First-principles data

(10-10)-oriented hexagonal GaPdU surface (No. 189), outermost layer Ga, subsurface Pd | r2SCAN meta-GGA | vacuum work function: 4.14 eV
(10-10)-oriented hexagonal Ru6ZrP4 surface (No. 187), outermost layer a half-occupied layer of Ru, subsurface 2 P | r2SCAN meta-GGA | vacuum work function: 4.45 eV
(0001)-oriented rhombohedral Ga5Ba6O surface (No. 167), outermost layer O, subsurface Ga | r2SCAN meta-GGA | vacuum work function: 2.85 eV
(20-1)-oriented monoclinic Mn3WSc2 surface (No. 12), outermost layer a half-occupied layer of W, subsurface Sc | r2SCAN meta-GGA | vacuum work function: 3.04 eV
(011)-oriented orthorhombic AlIr4Sc3 surface (No. 47), outermost layer ScIr, subsurface ScIr and IrAl | r2SCAN meta-GGA | vacuum work function: 3.49 eV
(0001)-oriented hexagonal Zn2CuIrBa4 surface (No. 187), outermost layer Ba, subsurface IrZn | r2SCAN+rVV10 | vacuum work function: 2.55 eV
(10-10)-oriented hexagonal V2TaB6 surface (No. 191), outermost layer VB2, subsurface TaB2 | r2SCAN meta-GGA | vacuum work function: 5.31 eV
(100)-oriented C1b RhMnSb surface, outermost layer a half-occupied layer of Rh, subsurface MnSb | r2SCAN meta-GGA | vacuum work function: 4.20 eV
(100)-oriented tetragonal Al2Ir2NiFeZr2 surface (No. 115), outermost layer ZrFeIrAl, subsurface ZrNiIrAl | r2SCAN meta-GGA | vacuum work function: 4.21 eV
(0001)-oriented η-Fe5Si3 surface, outermost layer a half-occupied layer of Fe, subsurface Fe3Si3 | r2SCAN meta-GGA | vacuum work function: 3.98 eV
(110)-oriented orthorhombic Rh3Y2Ge5 surface (No. 72), outermost layer Y, subsurface 2 Ge | r2SCAN meta-GGA | vacuum work function: 3.76 eV
(210)-oriented rock salt NdN surface, outermost layer a half-occupied layer of NdN, subsurface NdN | r2SCAN meta-GGA | vacuum work function: 2.79 eV
(110)-oriented tetragonal RuMo2Ti2 surface (No. 139), outermost layer RuMo2Ti2, subsurface RuMo2Ti2 | r2SCAN meta-GGA | vacuum work function: 4.48 eV
(001)-oriented tetragonal Mn5SiB2 surface (No. 140), outermost layer a half-occupied layer of Si, subsurface 2 Mn | r2SCAN meta-GGA | vacuum work function: 4.60 eV
(110)-oriented orthorhombic Fe2B7 surface (No. 55), outermost layer Fe2B2, subsurface Fe2B2 and B | r2SCAN meta-GGA | vacuum work function: 4.71 eV
(0001)-oriented rhombohedral Hf4BaS8 surface (No. 166), outermost layer Ba, subsurface 4 S | r2SCAN+rVV10 | vacuum work function: 1.95 eV